Ba4La2AlInO2 in I4/mmm was studied in HSE06 (remark: without LO-TO splitting), where its highest zone-center phonon frequency equals 310 cm-1.
Within HSEsol, Sc<sub>3</sub>In<sub>3</sub>HfSe<sub>8</sub> in R-3m is found to have a theoretical smallest direct gap of 0.515 eV.
Within HSE06+BSE, SrMgZn<sub>2</sub>F<sub>8</sub> in Cmmm (biaxial ε<sub>∥</sub> = +1.6%, (001) plane) is found to have a binding energy of the lowest direct exciton of 2.006 eV and a refractive index at 589 nm with excitons of 1.532.
Within PBEsol, Fe3Ir4Ga in P4/mmm is found to have a net magnetic moment of 1.49 μB/atom.
Within PET-OMat-S+D3(BJ) (machine-learned potential), Ga<sub>2</sub>Al<sub>5</sub>N<sub>7</sub> in R3m is found to have a bulk modulus of 192 GPa.
Within PET-OMAD-S (machine-learned potential), NaGaGeSe<sub>2</sub>S<sub>2</sub> in C2 is found to have a transverse speed of sound in a polycrystal of 1.707 km/s and an elastic Debye temperature of 192.7 K.
Within r2SCAN, Bi<sub>2</sub>PS in R-3m is found to have a formation energy of -0.02 eV/atom.
Within PBEsol+U, ZnCN<sub>2</sub> (zinc cyanamide) in R-3m (remark: doubtful) is found to have a hole mass (harmonic mean over directions) of 0.921 m_e.
Ba<sub>2</sub>La<sub>2</sub>NaAgS<sub>6</sub> in Amm2 was studied in PBEsol (remark: doubtful: the cell and its end members may not have kept one structure), where its energy of mixing from BaLaAgS3 and BaLaNaS3 in the Cmcm structure equals 0.237 meV/atom.
In<sub>4</sub>Al<sub>2</sub>PN<sub>5</sub> in P3m1 was studied in PBEsol, where its lowest optical phonon at the zone centre (negative if imaginary) equals 38.80 cm⁻¹.
BaLaCuO4 in I4mm (+1% biaxial strain in the (001) plane) was studied in PBEsol, where its lowest optical phonon at the zone centre (negative if imaginary) equals 90.38 cm⁻¹.
Within PBEsol, Si5C in P3m1 (on the lattice of Ge5C) (remark: without LO-TO splitting) is found to have a highest zone-center phonon frequency of 658 cm-1.
SrAlSi<sub>2</sub> in P-3m1 was studied in r2SCAN, where its volume equals 22.9 Å³/atom.
Within MACE-MPA-0 (machine-learned potential), Zn4Hf3SnO12 in P-1 is found to have an elastic Debye temperature of 474.4 K.
Within r2SCAN, InSb<sub>2</sub>GaAlAs<sub>5</sub> in Cm is found to have a highest zone-centre vibration of the computed cell of 343.6 cm⁻¹.
In the lab, In2S3 (β, tetragonal, spinel type, I41/amd) shows a smallest direct gap of 2.03 eV. Within DD-r2SCANH, In<sub>2</sub>S<sub>3</sub> (indium(III) sulfide) in I4<sub>1</sub>md is found to have a theoretical smallest direct gap of 3.711 eV.